Formula  Symmetry  System  Method  Remark  Formation energy E<sub>f</sub> [eV]
VTa<sub>3</sub>O<sub>10</sub>  #38  neutral oxygen-site vacancy (site 5 of 6), 28-atom cell, from the pure elements  WC  doubtful: it includes the strain energy of another functional's geometry  4.64
beta-gallium(III) selenide  -  neutral selenium-site vacancy (site 1 of 3), 30-atom cell, Se-rich  LDA  doubtful: it includes the strain energy of another functional's geometry  2.63
PdAu  R-3m  neutral Au vacancy, 32-atom cell, Pd-rich  MACE-MPA-0 (machine-learned potential)  -  0.93
ZrHfCa<sub>2</sub>S<sub>6</sub>  #146  neutral native calcium interstitial, 30-atom cell, from the pure elements  r²SCAN  doubtful: it includes the strain energy of another functional's geometry  -1.90